Calculated properties

Crystal  Symmetry  System  Functional  RPBE reaction energy for formation from the competing phases [meV/atom]
Ta2NiH3  Cc, monoclinic  compare: mixture  RPBE against the same mixture relaxed again  24
Fr2NaInCl6  Fm-3m, cubic  compare: mixture  RPBE against the same mixture relaxed again  4
Hf2Ti2Pd  I4/mmm  compare: mixture  RPBE against the same mixture relaxed again  52
ScCr2Zn  P4/nmm, tetragonal  compare: mixture  RPBE against the same mixture relaxed again  132
NaAl(CO3)2  R-3  compare: mixture  RPBE against the same mixture relaxed again  8
Hf2MnIn  P4/mmm  compare: mixture  RPBE against the same mixture relaxed again  25
LuReN3  Pnma, orthorhombic  compare: mixture  RPBE against the same mixture relaxed again  153
Ni3Pt4  I4/mmm, tetragonal  compare: mixture  RPBE against the same mixture relaxed again  0.0